Calculated properties

MgCp2 adsorbed on dried amorphous SiO2, with strained, exposed Si and 1.4 free OH per nm² (0.69 intact molecules per nm²) was studied in r²SCAN+rVV10 (remark: partly dissociated, with a bond stretched by over 18%; one small patch, and a learned potential made the glass; the surface is metastable, as it has a lower form; at best metastable, as a reacted form is lower in r2SCAN+rVV10), where its adsorption-induced deformation energy of the surface equals 2.21 eV, its E_def(adsorbate) equals 2.21 eV, its adsorbate-slab interaction energy, excluding deformation energies equals -5.50 eV and its change in nonlocal dispersion energy on adsorption equals -0.40 eV.
TiF4 + AlH(CH3)2 → TiHF3 + Al(CH3)2F (gas-phase ligand exchange) was studied in PBE0-D3(BJ)//ωB97X-D3(BJ) (remark: not checked against measurements), where its ΔH of reaction at 298 K equals 5.0 kJ/mol.
Within r²SCAN+rVV10, the reaction WCl5 → WCl4* + Cl* at a full inhibitor layer of aniline (bound by aniline → C6H6N* + ½ H2; 2.0 per nm²), less one molecule per cell, on bare tungsten(110) (1.48 nm² surface unit cell) is found to have a QTAIM charge of the reacting Cl atom at the transition state of -0.62 e.
Within DD-PBE0 on HSE06 geometries, Zr(Al) in corundum (Al2O3) (charge 0, spin 1/2, about C1 symmetry, nucleus: Zr with 6 O at 1.99 to 2.19 Å, part of the defect and with the most spin) (remark: not checked against measurements) is found to have a C_Q(⁹¹Zr) of -51.5 MHz.
the gas-phase reaction InHCl2 → InCl2 + H was studied in a collision-limit estimate on ωB97M-V//PBE0-D3(BJ) (remark: not checked against measurements), where its log10 of an upper bound on the high-pressure rate constant in s⁻¹ at 200 °C equals -15.1, its log10 of an upper bound on the high-pressure rate constant in s⁻¹ at 300 °C equals -9.6 and its log10 of an upper bound on the high-pressure rate constant in s⁻¹ at 400 °C equals -5.7.
ZrO2 in the tetragonal P42/nmc phase with 3.12% calcium and 6.25% tantalum substitution on the cation sublattice (fully relaxed Zr29Ta2CaO64 supercell, one special quasi-random structure) was studied in r²SCAN+rVV10 (remark: this method missed its lab check), where its average clamped static dielectric constant equals 50.4, its smallest principal value of ε_r^S (static) equals 20.3, its intermediate principal clamped static permittivity ε^S equals 58.4 and its largest principal static ε_r at constant strain equals 72.6.
The recoil ejection of H from the surface of (2×1)-reconstructed Si0.5Ge0.5(100) surface with every dimer atom capped by a single H (primary knock-on atom H in the topmost position, 1 H–Ge bond to the slab, directed along the normal toward vacuum, 1.22 nm² cell, 0 K) was studied in HSE06 on r²SCAN geometries (remark: not checked against measurements), where its unrelaxed removal energy of neutral H (all atoms fixed) equals 3.15 eV.
An O atom (bonded to 1 In, 1 Ga and 2 Zn; 3.45 Å from the defect) at interstitial H (charge -1; as H on metal; nearest metals Zn at 1.6 Å, Zn at 2.0 Å, Zn at 2.6 Å, Ga at 3.1 Å and Ga at 3.2 Å) in amorphous InGaZnO4 of low density (5.53 g/cm³) was studied in LAK on r²SCAN geometries (remark: such values missed their lab check; a learned potential made the glass; usually not the lowest form at this charge), where its ¹⁷O C_Q equals 3.55 MHz.
Within LAK ΔSCF on r²SCAN geometries, an O atom (neighbours Ga at 1.93 Å (which has 5 O), In at 2.18 Å (6 O), In at 2.19 Å (7 O), In at 2.36 Å (6 O); 2.48 Å from the defect) at interstitial H (charge -1; as H on metal; nearest metals Ga at 1.7 Å, In at 2.0 Å, Ga at 2.7 Å, In at 3.3 Å and In at 3.3 Å) in amorphous In-Ga-O with In:Ga = 1:1 (remark: not checked against measurements; a learned potential made the glass; usually not the lowest form at this charge; without the cell's charged background, about 0.2 eV higher per unit of positive charge) is found to have an O 1s chemical shift in binding energy, referenced to the average of all O sites in the defect-free film of -0.81 eV.
An O atom (bonded to 4 Zn at 1.89 to 2.03 Å) (the higher in coupling of 2 such) in a-In–Ga–Zn–O with cation ratio In:Ga:Zn = 5:1:6 (melt-quench model no. 2, without defects) was studied in LAK on r²SCAN geometries (remark: such values missed their lab check; a learned potential made the glass), where its ¹⁷O C_Q equals 2.09 MHz.
RuYB2 (Pnma) (relaxed using the r2SCAN functional, b the shortest axis and c the longest) was studied in HSE06 hybrid DFT, where its average Fermi velocity equals 2.58 ×10⁵ m/s.
Within r²SCAN-D4//ωB97X-D3(BJ), the reactant complex of the gas-phase addition MoO2(acac)2 + H2O → MoO(acac)2(OH)2 (singlet; acac: acetylacetonate) (remark: not checked against measurements) is found to have a 298 K enthalpy referenced to the isolated reactants of -31.3 kJ/mol.